r²SCAN run on amorphous oxide of In and Zn in the atomic ratio 1:1, H atom (of a hydroxyl; nearest O at 1.010 and 1.57 Å; its O has Zn at 2.13 Å (which has 4 O), In at 2.19 Å (6 O), In at 2.20 Å (6 O)) at interstitial H (charge +1; as a hydroxyl; nearest metals Zn at 2.4 Å, Zn at 2.6 Å, In at 2.6 Å, In at 2.8 Å and In at 3.0 Å) (remark: such values missed their lab check, which had only other elements; a learned potential made the glass) finished: ²H NMR quadrupolar coupling parameter C_Q = 0.170 MHz, quadrupole asymmetry parameter η = 0.06